Calculated properties

LaYO$_{3}$ (Ibca, no. 73) was studied in HSE06 hybrid DFT, where its theoretical minimum direct band gap equals 5.23 eV.